Computed values

Ca4VF10 (C2/m), at 300 K | r2SCAN+U | frequency below which phonons contribute 50% of κL: 94 cm-1 | frequency below which phonons contribute 90% of κL: 252 cm-1
SrAl2Sb2 (R-3m) | r2SCAN+rVV10 | Sr RMS displacement per axis at 298 K: 0.110 Å | Al RMS displacement per axis at 298 K: 0.108 Å | Sb RMS displacement per axis at 298 K: 0.101 Å